compound & symmetry & system & method & remark & formation enthalpy [eV] \\
\hline
TiMo$_{7}$ & R$\bar{3}$m & V$_\text{Ti}^{×}$, 32-atom supercell, Ti-rich conditions & r²SCAN & - & 4.12 \\
Li$_{2}$BaTiO$_{4}$ & I$\bar{4}$2m & Ti$_\text{Li}^{×}$, relative to the pure elements, supercell of 32 atoms & r²SCAN & - & 2.91 \\
In5AsSb4 & C2/m & neutral Sb vacancy (site 1 of 2), 30-atom cell, from the pure elements & HSE06 & doubtful: it includes the strain energy of another functional's geometry & 0.07 \\
ordered Ba$_{0.5}$Sr$_{0.5}$Te & R3m & V$_\text{Sr}^{×}$, relative to the pure elements, supercell of 28 atoms & PBEsol & doubtful & 5.93 \\
Mg$_{2}$Cd$_{3}$HgTe$_{6}$ & P3m1 & V$_\text{Cd}^{×}$ (site 1 of 3), relative to the pure elements, supercell of 36 atoms & r²SCAN & - & 2.94 \\
CdHg$_{2}$Zn$_{3}$Te$_{6}$ & Cm & Hg$_\text{i}^{×}$, relative to the pure elements, supercell of 36 atoms & r²SCAN & - & 1.70 \\
MgNi$_{9}$Sb$_{2}$ & P4/mmm & V$_\text{Sb}^{×}$, relative to the pure elements, supercell of 48 atoms & PBEsol & - & 3.32 \\
Au$_{4}$Ag$_{3}$Al & P4/mmm & Al$_\text{Au}^{×}$ (12-fold site), relative to the pure elements, supercell of 32 atoms & MACE-MPA-0 (machine-learned potential) & - & -0.28 \\
Mg$_{2}$RuH$_{6}$ & Fm$\bar{3}$m & V$_\text{H}^{×}$, relative to the pure elements, supercell of 72 atoms & SevenNet-l3i5 (machine-learned potential) & - & 0.38 \\
La$_{2}$PdGe$_{2}$ & C2/m & H$_\text{i}^{×}$, relative to the pure elements, supercell of 30 atoms & PET-MAD-S 1.6 (machine-learned potential) & - & -0.65 \\
PdNi$_{3}$Se$_{6}$ & R3 & Pd$_\text{i}^{×}$, relative to the pure elements, supercell of 30 atoms & SevenNet-0 (machine-learned potential) & - & -0.23 \\
Sn$_{5}$Se$_{4}$ & P2$_{1}$/c & Se$_\text{i}^{×}$, 36-atom supercell, Sn-rich conditions & HSE06 & doubtful: it includes the strain energy of another functional's geometry & 1.75 \\
Ti9VSi6 & P312 & neutral O interstitial, 32-atom cell, from the pure elements & r²SCAN & - & -5.74 \\
Li$_{3}$SbNi$_{2}$O$_{6}$ & C2/m & V$_\text{Ni}^{×}$, relative to the pure elements, supercell of 36 atoms & HSE06 & doubtful: it includes the strain energy of another functional's geometry & 5.17 \\
Au4In2Sb & P21/m & neutral Au vacancy (8-fold site), 28-atom cell, from the pure elements & PBEsol & - & 0.53 \\
Fr$_{4}$AuCl$_{3}$ & Cmmm & Fr$_\text{i}^{×}$, relative to the pure elements, supercell of 32 atoms & rVV10 & doubtful: it includes the strain energy of another functional's geometry & 1.13 \\